B1 In2 P3 in I-4m2 by MACE-MPA-0 (machine-learned potential) -> softest optical mode frequency at q = 0 (negative if unstable) 54.03 cm-1
At1 Ca1 F1 in P4/nmm by rVV10 -> softest optical mode frequency at q = 0 (negative if unstable) 41.49 cm-1
Hf1 Pt2 in I4/mmm by DFT-PBEsol -> softest optical mode frequency at q = 0 (negative if unstable) 89.97 cm-1
Ba1 Cl4 Pb1 in P4/mmm by optB88-vdW -> softest optical mode frequency at q = 0 (negative if unstable) 41.20 cm-1